{"compound": "Nb2TaV2Al", "space_group": "C2/m", "method": "WC", "remark": "doubtful: it includes the strain energy of another functional's geometry", "E_mix (ref. Nb2V3Al and Nb2Ta3Al, both R-3m) [meV per atom]": -2.948}